Simulation summary

We ran r2SCAN+rVV10 on the (100) surface of ZnCr2Te4 (Fd-3m) (ending in Zn over 2 Te) and found that its vacuum work function is 4.82 eV.

We ran r2SCAN on the (100) face of orthorhombic CrO2 (No. 62) (terminated by O over Cr) and found that its vacuum work function is 6.54 eV.

We ran r2SCAN on the (101) face of orthorhombic AuMg4Sr (No. 51) (terminated by a half layer of Mg over Sr) and found that its vacuum work function is 3.05 eV.

We ran r2SCAN on the (001) face of tetragonal Ga2Pd5Y (No. 139) (terminated by Ga over 2 Pd) and found that its vacuum work function is 4.37 eV.

When the (11-20) face of hexagonal Ni20Y6P13 (No. 174) (terminated by Ni over P, 2 Ni, YP (out of YP2), Ni, P (out of YP) and Ni) is calculated with r2SCAN, the vacuum work function is 3.96 eV.

When the (001) face of orthorhombic In2NiCa (No. 63) (terminated by In over CaNi) is calculated with r2SCAN, the vacuum work function is 4.16 eV.

When the (103) surface of SrRu2As2 (I4/mmm) (ending in Ru over As) is calculated with r2SCAN, the vacuum work function is 3.87 eV.

We ran r2SCAN on the (001) face of orthorhombic Pd3S (No. 63) (terminated by Pd over Pd2S) and found that its vacuum work function is 4.24 eV.

When the (112) face of tetragonal AuPd3Ba2Sb4 (No. 115) (terminated by PdSb over Ba2PdAuSb2) is calculated with r2SCAN+rVV10, the vacuum work function is 3.85 eV.

We ran r2SCAN on the (100) face of cubic Zn3Ni2Ge (No. 227) (terminated by a half layer of Zn over Zn) and found that its vacuum work function is 4.34 eV.

When the (101) face of orthorhombic AgPt2Ba2 (No. 71) (terminated by Ag over Ba) is calculated with r2SCAN, the vacuum work function is 3.12 eV.

We ran r2SCAN on the (110) face of orthorhombic AlSc5 (No. 65) (terminated by Sc over Sc and Sc) and found that its vacuum work function is 3.30 eV.

When the (110) surface of ScNi2Ga (Fm-3m) (ending in ScNi2Ga over ScNi2Ga) is calculated with r2SCAN, the vacuum work function is 3.91 eV.

When the (111) face of cubic GaCrCo2 (No. 225) (terminated by Cr over Co) is calculated with r2SCAN, the vacuum work function is 3.81 eV.

We ran r2SCAN on the (100) face of tetragonal Al8Fe4Ca (No. 139) (terminated by Al over Al and 4 Fe) and found that its vacuum work function is 4.39 eV.

When the (001) face of tetragonal Bi4Ba10O3 (No. 139) (terminated by BaBi over Ba2O) is calculated with r2SCAN+rVV10, the vacuum work function is 1.95 eV.